Formula & Symmetry & System & Method & Remark & Result \\
\hline
As$_{2}$Se$_{3}$ & C2/m & barium on the arsenic site, 4i Wyckoff site, 6 Se neighbours, mean distance 2.68 Å & r2SCAN+rVV10 with HSE06 band edges & this method missed its lab check & upper limit of the stable charge-state range 1 e; lowest stable charge state q -1 e \\
the reactant complex of the gas-phase ligand exchange WH2Cp2 + BCl3 → WHCp2Cl + BHCl2 & - & singlet & ωB97X-D3(BJ) & - & W–H distance (bond broken in the reaction) 1.81 Å; Mayer bond index of the W-H bond that the reaction cleaves 0.47; B–Cl distance (bond broken in the reaction) 1.82 Å; Mayer bond index of the B-Cl bond that the reaction cleaves 1.14; separation of the tungsten and chlorine atoms between which the reaction forms a bond 3.74 Å; Mayer bond order of the W–Cl bond formed in the reaction 0.04 \\
H interstitial near the o-Hf$_{0.5}$Zr$_{0.5}$O$_{2}$(100)/a-Al$_{2}$O$_{3}$ interface & - & 0.1 Å inside a-Al$_{2}$O$_{3}$ from interface 1, coordinated by 1 O (q = +1) or 2 Al (q = -1) & HSE & one site in one model; the H stays a proton, with its electrons on the stack's own atoms; this method missed its lab check & Fermi contact coupling of 91Zr at the atom carrying the most spin, charge state 0 28.5 MHz \\
cleavage of CH$_{3}$OH* into CH$_{3}$O* and H* on the (111) face of iridium predosed with 2.5 Me-amd per square nanometre & - & 1.61 nm² cell, Me-amd: N,N'-dimethylacetamidinate & r2SCAN+rVV10//rev-vdW-DF2 & not checked against measurements & energy of reaction with all species adsorbed separately -0.04 eV \\
β-Si$_{3}$N$_{4}$(10$\bar{1}$0) surface terminated with 4.5 NH$_{2}$ and 4.5 NH per nm² & - & gain peak (mostly the N-H stretch of NH bonded to two Si) in the infrared difference spectrum (after less before, reacting groups only, field normal to the surface, 20 cm-1 line width) of the step N-H* + HfCl4 → N-HfCl3* + HCl, 1.3 nm² per periodic cell & r2SCAN+rVV10 & not checked against measurements; the product may have lower forms & height-matched single-line IR intensity gained per simulation cell 7.3 km/mol \\
a Si dangling bond (backed by one Ge, one O and one Si) with As in place of the Si near the interface of HfO2/SiO2 on Si0.5Ge0.5(001) strained to Si & - & 0.6 Å into the Si0.5Ge0.5 from interface 1, the upper (001) face of Si0.5Ge0.5 against SiO2 & HSE & one site in one model; shallow levels aren't counted & stable charge from the valence band maximum to the conduction band minimum of Si$_{0.5}$Ge$_{0.5}$ 0.00 e \\
RuAl & Pm-3m & Cr migration by the vacancy mechanism, on Ru's site, paired with a vacancy of Ru & PBEsol on r2SCAN geometries & not checked against measurements; an upper bound; activation energies built on it missed their lab check & 3D migration barrier 2.30 eV; highest saddle-point energy for solute jumps, relative to the most stable solute–vacancy pair 2.13 eV \\
clean (110) surface of InP & - & etch step *PH2 + *PH → *P + PH3(g) (PH3 forming from PH2 and a neighbouring PH; once the site has reacted with 3 HF), 1.47 nm² slab cell & HSE06-D3(BJ)//r2SCAN+rVV10 & not checked against measurements; other bonds change too; the initial surface may have a lower form; the reference surface relaxed to a lower form & ΔE to separated products, best site found 1.51 eV \\